r2SCAN meta-GGA run on Mg2Nb3W5 in Cmcm finished: average volume per atom = 17.9 Å³ per atom
r²SCAN+rVV10 run on Mn₄CN in P4₁22 finished: average volume per atom = 11.2 Å³ per atom